First-principles data

Task: estimate the PBEsol result for the (10-10) surface of PbSn2SSe2 (space group P-3m1) (14.5 Å film).
Answer: mean nearest-neighbour (NN) spacing 2.783 Å, vertical distance between the film's topmost and bottommost nuclei 13.44 Å and shortest interatomic contact 2.665 Å

Q: What does PBE give for a (11-20)-oriented Pb<sub>3</sub>GeSn<sub>2</sub> surface (space group P3m1) (9.5 Å film)?
A: The mean nearest-neighbour (NN) spacing is 2.863 Å, the vertical distance between the film's topmost and bottommost nuclei is 8.209 Å and the shortest interatomic contact is 2.766 Å.

Q: What does r2SCAN give for a (10-10)-oriented C14 Zn<sub>2</sub>Mg surface (13.4 Å film)?
A: The mean nearest-neighbour (NN) spacing is 2.685 Å, the vertical distance between the film's topmost and bottommost nuclei is 12.27 Å and the shortest interatomic contact is 2.463 Å.

Task: estimate the PBEsol result for the (100) surface of Ti2SeS (space group Imm2) (4.9 Å film).
Answer: mean nearest-neighbour (NN) spacing 2.453 Å, vertical distance between the film's topmost and bottommost nuclei 4.082 Å and shortest interatomic contact 2.404 Å

Task: estimate the r²SCAN+D3(BJ) result for an atomically thin sheet of zirconium tin sulfide ZrSn<sub>3</sub>S<sub>8</sub> (space group P2/m) (1 layer).
Answer: mean nearest-neighbour (NN) spacing 2.563 Å, thickness between the outermost atoms 2.987 Å, length of lattice vector a 3.662 Å and lattice constant b 12.73 Å

Q: What does PBEsol give for a (11-20) thin film of nickel(II) selenide (about 10 Å thick, with S for the outermost Se)?
A: The mean nearest-neighbour (NN) spacing is 2.281 Å, the thickness between the outermost atoms is 8.125 Å and the first-neighbor distance from a substitutional site to the film's host atoms is 2.217 Å.

Q: What does PBE+D3(BJ) give for an atomically thin sheet of indium monosulfide (space group C2/m) (1 layer)?
A: The mean nearest-neighbour (NN) spacing is 2.538 Å, the thickness between the outermost atoms is 3.149 Å, the length of lattice vector a is 3.906 Å and the lattice constant b is 10.99 Å.

Task: estimate the PBE result for the (11-20) surface of InGaAl2N4 (space group P3m1) (4.9 Å film).
Answer: mean nearest-neighbour (NN) spacing 1.891 Å, vertical distance between the film's topmost and bottommost nuclei 3.697 Å and shortest interatomic contact 1.794 Å

Task: estimate the PBEsol result for a (100) slab of platinum palladium germanide PtPdGe<sub>2</sub> (space group Pmn2<sub>1</sub>) (5.5 Å film).
Answer: mean nearest-neighbour (NN) spacing 2.459 Å, vertical distance between the film's topmost and bottommost nuclei 3.606 Å and shortest interatomic contact 2.440 Å

Q: What does PBE give for the (100) surface of NbMo5 (space group P2/m) (11.0 Å film)?
A: The mean nearest-neighbour (NN) spacing is 2.618 Å, the vertical distance between the film's topmost and bottommost nuclei is 9.595 Å and the shortest interatomic contact is 2.453 Å.

Task: estimate the PBE result for a (010) slab of TiMo intermetallic (space group Cmmm) (14.0 Å film).
Answer: mean nearest-neighbour (NN) spacing 2.677 Å, vertical distance between the film's topmost and bottommost nuclei 11.66 Å and shortest interatomic contact 2.674 Å

Task: estimate the PBE result for a (100)-oriented In<sub>4</sub>GaAs<sub>2</sub>Bi<sub>3</sub> surface (space group I-4m2) (9.2 Å film).
Answer: mean nearest-neighbour (NN) spacing 2.762 Å, vertical distance between the film's topmost and bottommost nuclei 8.240 Å and shortest interatomic contact 2.481 Å

Q: What does PBEsol give for a (001)-oriented PdCoGeSi surface (space group P2<sub>1</sub>) (4.7 Å film)?
A: The mean nearest-neighbour (NN) spacing is 2.293 Å, the vertical distance between the film's topmost and bottommost nuclei is 3.537 Å and the shortest interatomic contact is 2.237 Å.

Q: What does PBE give for a (100)-oriented yttrium nickel borocarbide surface (space group I4/mmm) (5.3 Å film)?
A: The mean nearest-neighbour (NN) spacing is 1.833 Å, the vertical distance between the film's topmost and bottommost nuclei is 3.742 Å and the shortest interatomic contact is 1.451 Å.

Q: What does PBEsol give for a (10-10)-oriented lutetium monosulfide surface (space group P6<sub>3</sub>/mmc) (9.4 Å film)?
A: The mean nearest-neighbour (NN) spacing is 2.647 Å, the vertical distance between the film's topmost and bottommost nuclei is 8.235 Å and the shortest interatomic contact is 2.619 Å.

Task: estimate the PBE result for a (11-20)-oriented CuPt-ordered InAs<sub>0.5</sub>Sb<sub>0.5</sub> surface (space group R3m) (4.5 Å film).
Answer: mean nearest-neighbour (NN) spacing 2.687 Å, vertical distance between the film's topmost and bottommost nuclei 3.138 Å and shortest interatomic contact 2.633 Å